Simulation summary

the reaction Ru(C2H5)(CO)* → Ru(CO)* + C2H5* on Ru(0001) by r2SCAN+rVV10//rev-vdW-DF2 (remark: this method puts whole depositions too far uphill) -> ΔE of reaction with adsorbates at infinite separation 0.22 eV
Co(CO)₃ adsorbed on Co-precovered (2.7 nm⁻²) Si-terminated CoSi₂(111), periodic surface cell of 1.12 square nanometres by r2SCAN+rVV10//rev-vdW-DF2 (remark: the same calculation in rev-vdW-DF2 missed its lab check on clean surfaces) -> formation energy relative to Co(s), CH₄(g), H₂O(g) and H₂(g) 4.52 eV
Al(CH₃)BrCl(ads) → AlBrCl(ads) + CH₃(ads) on Al₃Ti(110) with Al termination by harmonic transition-state theory on r2SCAN+rVV10//rev-vdW-DF2 (remark: the same calculation in rev-vdW-DF2 missed its lab check on barriers) -> lg(k_fwd/s⁻¹) at 200 °C 8.7, lg(k_fwd/s⁻¹) at 300 °C 9.3, lg(k_fwd/s⁻¹) at 400 °C 9.7, log10 kb (s⁻¹ per site, unit coverages) at 300 °C 12.2, log10 of the reactive sticking probability at 300 °C 0.0
onefold-coordinated O dangling bond (one Si neighbour) near the interface of SiO₂ on Si(001), model 2, 3.4 Å into the amorphous SiO2 from interface 2, total charge 0, reaction: O-H + H′2 → O-H′ + HH′ by DFT-r2SCAN (remark: one path at one site in one model; the same calculation in HSE06 missed its lab check) -> forward barrier height 2.55 eV, reverse activation energy 2.58 eV, total-energy change from initial to final state -0.03 eV
aqueous species RuF(H₂O)₅³⁺, octahedral, S = 1 by ωB97M-V/SMD//B3LYP-D4 with no outer waters -> Ru charge in Knizia's intrinsic atomic orbital scheme 1.85 e, F ligand charge (IAO) -0.43 e, average H2O ligand charge (IAO) 0.32 e, IAO charge on the most positive H 0.475 e, atomic spin population of ruthenium 1.65
methyl-functionalized amorphous SiO₂ (model of SiOCH) with 2.8 Si-CH₃/nm² and 1.4 OH/nm², reaction Ru(dmbd)(CO)3 → Ru(dmbd)(CO)2* + CO (Ru(dmbd)(CO)3 = tricarbonyl(2,3-dimethylbutadiene)ruthenium) at a full inhibitor layer of acetic acid (bound by AcOH + OH* → C2H3O2* + H2O; 0.7 per nm²), 1.45 nm² supercell, gas pressure 10 Pa by transition-state theory on rev-vdW-DF2//r2SCAN+rVV10 (remark: not checked against measurements; an unconfirmed saddle; one patch of a glass that a learned potential made; the slab may have a lower form; with estimated vibrations) -> Arrhenius activation energy of the surface reaction starting from the adsorbed state at 250 °C 1.64 eV, log10 of the forward rate constant from the adsorbed state (s⁻¹) at 250 °C -2.8, decadic logarithm of the reverse reaction rate constant, k in s⁻¹, at 250 °C 11.3, log10 of the reaction probability per surface collision at 250 °C -17.4
a-Al₂O₃ with a surface OH coverage of 7.2 per nm², reaction [C2H5O]* + MoO2Cl2 → Cl* + [C2H5O]MoO2Cl at a full inhibitor layer of ethanol (bound by EtOH + OH* → C2H5O* + H2O; 5.4 per nm²), less one molecule per cell,, 1.11 nm² periodic slab model by optB88-vdW//r2SCAN+rVV10 (remark: not checked against measurements; one patch of a glass that a learned potential made; the slab has a lower form) -> transition-state energy referenced to the reactants at infinite separation -0.63 eV, activation energy Ea referenced to the adsorbed state 0.40 eV, final-state energy with products adsorbed, relative to reactants at infinite separation -0.90 eV, ΔE_rxn (separated reactants → separated products) -0.28 eV
gaseous 1,1-dimethylhydrazine (Me2NNH2), N atom (bonded to N and 2 C), isolated gas-phase molecule by r2SCAN ΔSCF on r2SCAN+rVV10 geometries -> N 1s CEBE (vs. vacuum, calibrated to one measured line) 405.56 eV, XPS chemical shift of N 1s vs. N bonded to 3 H in NH₃(g) 0.04 eV, N 1s initial-state shift vs. N bound to 3 H in NH₃(g) 1.20 eV, final-state component ΔE_final of the N 1s shift from N bonded to 3 H in NH₃ gas -1.16 eV
a 2-atom Bi cluster on Si(100)-(2×1), with one H on each dimer atom, lowest flat-lying form by r2SCAN+rVV10 -> r_min(Bi-Bi) within the cluster 2.66 Å, d_min(H_surf) 3.10 Å, Bader net charge on the supported cluster (positive = electron-deficient) 0.06 e, ms of the cluster (Hirshfeld, net) 0.0 μ_B, E_adh, frozen free-cluster reference (positive = bound) 0.28 eV
CN adsorbed on δ-Ni₂Si(100) (b < a < c setting) with Ni termination by r2SCAN+rVV10//rev-vdW-DF2 (remark: the same calculation in rev-vdW-DF2 missed its lab check) -> energy of formation from CH₄(g), NH₃(g) and H₂(g) 2.12 eV
parallel two-layer GaSe with the top layer sliding from BccB to CaaC over an AbbA bottom layer, bottom-up stacking notation, uppercase anions by rev-vdW-DF2 (remark: the same calculation in r2SCAN+rVV10 missed its lab check; sensitive to the choice of valence shells) -> Frenkel–Kontorova width of a shear-type domain wall 4.24 nm
amorphous indium gallium zinc oxide with an atomic ratio of In:Ga:Zn = 5:1:6, O atom (bonded to 1 In and 3 Zn; 3.40 Å from the defect) at an O vacancy holding one H (charge -1; as H on metal; the missing O was bonded to 1 In, 1 Ga and 2 Zn; nearest metals Zn at 1.9 Å, Ga at 1.9 Å, In at 2.2 Å, Zn at 2.3 Å and Zn at 3.4 Å) by DFT-r2SCAN (remark: such values missed their lab check; a learned potential made the glass; it may ionize in a larger cell; metals trap two of the electrons, and in HSE06 such forms are almost never as stable as charge +1) -> ¹⁷O C_Q -5.09 MHz, electric field gradient asymmetry parameter 0.42
gas-phase dissociative electron attachment e⁻ + nPr → C2H5 + CH2⁻, parent molecule: propyl radical by B2GP-PLYP-D3(BJ)//ωB97X-D3(BJ) (remark: not checked against measurements) -> thermochemical onset at 0 K 3.56 eV
removal of CO from gaseous RhBr(CO)₃ to leave RhBr(CO)₂ by ωB97M-V//ωB97X-D3(BJ) (remark: not checked against measurements) -> BDE at 0 K 1.33 eV
three-pulse thermal ALD process for Al₃Ta with Ta(CH₃)₃Cl₂ first, Al(CH₃)₂Cl second and H₂ third on Al-terminated Al₃Ta(110), doses: 10 Pa for 2 s then 100 Pa for 10 s then 100 Pa for 10 s, with 5 s purges by a mean-field microkinetic model on RPBE//rev-vdW-DF2 (worse than guessing on published processes) (remark: this model missed its lab check; growth from the precursor alone may be false; the model has no sink for the precursor's carbon, so any that stays limits growth; saturation is unsure, as dense layers rebuild the surface; no growth of Al3Ta; that may be false, as this functional puts deposition too far uphill; the co-reactant alone keeps depositing its own metal; not yet steady) -> net growth per cycle (GPC) of Al at 300 °C 0.67 atoms/nm², net growth per cycle (GPC) of Ta at 300 °C 0.00 atoms/nm²
a-InGaZnO₄ obtained at a quenching rate of 270 K ps⁻¹, Ga atom (neighbours O at 1.83, 1.86, 1.89 and 1.91 Å; nearest metal Ga at 2.84 Å), quenched structure 7, no defects by HSE06 ΔSCF on r2SCAN geometries (remark: not checked against measurements; a learned potential made the glass) -> Ga 2p chemical shift in binding energy, referenced to the average of all Ga sites in the defect-free film 0.60 eV